- TiNbAl6 in Cmmm: GGA-PBE lowest zone-center optical phonon frequency (negative if imaginary) 161.3 1/cm
- BiAgCl4 in C2/m: PBE+D3(BJ) mass per unit volume 4.602 g/cm3, average nearest-neighbor distance ⟨dNN⟩ 2.724 Å, cell parameter a 11.81 Å, unit cell dimension b 4.033 Å, lattice parameter c 7.040 Å, ∠(a, c) of the conventional cell 99.28 degrees
- Si5C3Ge2 in P3m1: PET-MAD-S 1.6 (machine-learned potential) (remark: without LO-TO splitting) highest phonon wavenumber at q = 0 (without LO–TO splitting) 843 1/cm
- PbMgO2 in P4mm: SevenNet-0+D3(BJ) (machine-learned potential) (remark: without LO-TO splitting) highest phonon wavenumber at q = 0 (without LO–TO splitting) 542 1/cm
- Zn3HgSeSTe2 in Cm: PET-OMat-S (machine-learned potential) cell volume per atom 27 A^3/atom
- CrLiNa2F7 in Ima2: PBE+U net magnetic moment μ 0.2 μB/atom
- 3C-SiC in F-43m, +1.5% biaxial strain in the (111) plane: GGA-PBE cell parameter a 4.418 Å, mass per unit volume 3.090 g/cm3, average nearest-neighbor distance ⟨dNN⟩ 1.898 Å, shortest center-to-vertex distance in the C coordination polyhedron 1.898 Å, longest C–neighbour distance in the first coordination sphere 1.918 Å, out-of-plane strain ε⊥ for the (111) orientation -0.287 %; vs measured: unstrained SiC (3C, F-43m): density = 3.21 g/cm³; unstrained SiC (β, F-43m): a = 4.358 Å
- Cu4AuPd3 in Pmm2, -3% uniaxial strain along [001]: EAM (force field) total energy per atom referenced to zero strain 4.778 meV per atom, uniaxial normal stress (compression negative) -3.965 GPa